Task: estimate the r2SCAN result for CsKLiGaF6 in P42/mmc.
Answer: magnetization M 0.0 μ_B/atom

Q: What does r2SCAN give for YPdIn2 in Cmcm?
A: The magnetization M is 0.0 μ_B/atom.

Task: estimate the r2SCAN+rVV10 result for Rb2Sr2Zn2Te7 in C2/m.
Answer: magnetization M 0.0 μ_B/atom

Q: What does HSE06+D3 give for BiBr3 in P21/c?
A: The magnetization M is 0.0 μ_B/atom.